Computed values

LAK gives Fe1 O6 Sc2 Sr1 (No. 148) a max. atomic spin moment ms of 1.919 μ_B.
HSEsol+SOC gives Ag1 Ga5 In1 (No. 123) (-1.2% biaxial strain in the (110) plane) a mean atomic volume of 19.4 Å^3/atom.
DFT-r2SCAN gives C3 Si1 Ta1 Zr5 (No. 156) a calculated bandgap of 0.00 eV.
DFT-PBEsol predicts that Mn1 Ni1 Sc2 (No. 123) has a speed of sound (longitudinal, polycrystalline) of 5.324 km s⁻¹, a shear sound speed (polycrystalline) of 2.987 km s⁻¹ and an elastic Debye temperature θD of 397.1 K.
DFT-PBEsol gives Ba1 Pb1 (No. 2) (remark: doubtful: it relaxed to a cell whose proportions differ from the given one's by over 8%) a mean atomic volume of 36.4 Å^3/atom.
DFT-PBEsol predicts that Bi2 Fe2 Ra1 (No. 139) (on the lattice of RaMn2Bi2) has an average nearest-neighbor distance of 2.931 Å and a ⟨d⟩ from the Fe site to its 4 NNs of 2.720 Å.
DFT-PBEsol predicts that As1 Sb1 U1 (No. 129) has a net spin moment of 0.47 μ_B/atom.
PET-OMat-S (machine-learned potential) predicts that Bi1 In1 Sn1 (No. 70) has a softest optical mode frequency at q = 0 (negative if unstable) of -27.16 cm^-1.